PBEsol at r2SCAN's lattice run on ordered Hf0.5Zr0.5O2 in Pc, vacancy–H defect pair (V(O)–H(i)), polar orthorhombic phase, Hf and Zr in alternate (001) planes, charge -3, at a 3-fold site of O, C1 symmetry finished: shortest defect bond length d_H-Zr from a single-k-point calculation in the 96-site supercell = 1.980 Å